{"compound": "Co2Ni3Cu", "space_group": "P-3m1", "method": "r2SCAN", "DOS near E_F (about ±0.4 eV) [states/eV per atom]": 0.941, "spin polarization P close to the Fermi level [%]": -69.89, "maximum site-projected spin moment [μB]": 1.978}